Calculated properties

formula	symmetry	functional	formation energy from the elements [eV per atom]
CrFe3Al8	P42/mnm	r²SCAN	-0.20